Simulation summary

Task: estimate the HSE06 on r2SCAN geometries result for an O atom (bonded to 3 Ga at 1.85 to 1.95 Å) in amorphous Ga2O3 (defect-free quenched configuration #8) (remark: such values missed their lab check; a learned potential made the glass).
Answer: ¹⁷O quadrupolar coupling constant C_Q 5.11 MHz

Q: What does HSE06 on r2SCAN geometries give for an O atom (bonded to 2 In and 1 Ga at 1.84 to 2.18 Å) in non-crystalline In-Ga oxide of metal composition In:Ga = 1:5 (defect-free quenched configuration #4) (remark: such values missed their lab check; a learned potential made the glass)?
A: The ¹⁷O quadrupolar coupling constant C_Q is 6.01 MHz.

Task: estimate the HSE06 on r2SCAN geometries result for an O atom (bonded to 1 In and 2 Ga; 2.33 Å from the defect) at an O vacancy (charge +2; the missing O was bonded to 4 In; nearest metals In at 2.2 Å, In at 2.4 Å, In at 2.6 Å, Ga at 2.7 Å and In at 2.8 Å) in amorphous multicomponent oxide with In, Ga and Zn cations in a mole ratio of 2:3:1 (remark: such values missed their lab check; a learned potential made the glass).
Answer: ¹⁷O quadrupolar coupling constant C_Q 4.72 MHz

Task: estimate the r2SCAN meta-GGA result for an O atom (bonded to 1 Ga and 2 Zn; to 2 Ga and 2 Zn without the defect; 1.96 Å from the defect) at an O vacancy (charge +2; the missing O was bonded to 4 Zn; nearest metals Zn at 1.8 Å, Zn at 2.1 Å, Zn at 2.4 Å, Zn at 2.5 Å and Ga at 3.0 Å) in amorphous Ga-Zn oxide (Ga:Zn = 1:1) (remark: such values missed their lab check; a learned potential made the glass).
Answer: ¹⁷O quadrupolar coupling constant C_Q 4.50 MHz and EFG asymmetry parameter η 0.30

Task: estimate the LAK on r2SCAN geometries result for an O atom (neighbours Zn at 1.90 Å (which has 4 O), Zn at 1.92 Å (4 O), Zn at 2.00 Å (3 O), Zn at 2.00 Å (4 O); 2.61 Å from the defect) at an O vacancy (charge 0; the missing O was bonded to 4 Zn; nearest metals Zn at 1.6 Å, Zn at 1.7 Å, Zn at 1.8 Å, Zn at 2.5 Å and In at 3.0 Å) in amorphous In-Zn oxide (In:Zn = 1:5) (remark: such values missed their lab check; a learned potential made the glass; it may ionize in a larger cell).
Answer: ¹⁷O quadrupolar coupling constant C_Q -1.28 MHz and EFG asymmetry parameter η 0.78

Task: estimate the HSE06 on r2SCAN geometries result for an O atom (neighbours Ga at 1.88 Å (which has 4 O), Ga at 1.88 Å (4 O), Zn at 2.04 Å (3 O); 3.13 Å from the defect) at an O vacancy with one H 2.4 Å away (charge -1; as H on metal; the missing O was bonded to 1 Ga and 3 Zn; the metals nearest to the vacant site are Zn at 1.6 Å, Ga at 1.8 Å, Zn at 2.0 Å, Zn at 2.5 Å and Zn at 3.5 Å) in non-crystalline Ga-Zn oxide of metal composition Ga:Zn = 1:2 (remark: such values missed their lab check; a learned potential made the glass; metals trap two of the electrons, and in HSE06 such forms are almost never as stable as charge +1).
Answer: ¹⁷O quadrupolar coupling constant C_Q 4.81 MHz and EFG asymmetry parameter η 0.61

Task: estimate the HSE06 on r2SCAN geometries result for an O atom (bonded to 3 In and 1 Zn; 3.93 Å from the defect) at an O vacancy holding two H (charge +2; as one H on metal and a hydroxyl; the missing O was bonded to 3 In and 1 Zn; nearest metals Zn at 1.8 Å, In at 2.2 Å, In at 2.3 Å, In at 2.8 Å and In at 3.0 Å) in non-crystalline In-Zn oxide of metal composition In:Zn = 1:1 (remark: such values missed their lab check; a learned potential made the glass).
Answer: ¹⁷O quadrupolar coupling constant C_Q 2.84 MHz

Task: estimate the LAK on r2SCAN geometries result for an O atom (bonded to 4 In; 2.68 Å from the defect) at an O vacancy (charge +2; the missing O was bonded to 2 In, 1 Ga and 1 Zn; nearest metals In at 2.0 Å, Ga at 2.1 Å, In at 2.6 Å, Zn at 2.8 Å and Zn at 3.2 Å) in amorphous multicomponent oxide with In, Ga and Zn cations in a mole ratio of 3:1:2 (remark: such values missed their lab check; a learned potential made the glass; includes a lasting rearrangement of the glass).
Answer: ¹⁷O quadrupolar coupling constant C_Q 3.82 MHz